Task: estimate the DFT-HSE06 result for a neutral Se vacancy (next to 4 Pb and 2 Sn) in MgPb2Sn2Se5 [Imm2] (30-atom cell, from the pure elements) (remark: doubtful: it includes the strain energy of another functional's geometry).
Answer: formation energy 2.19 eV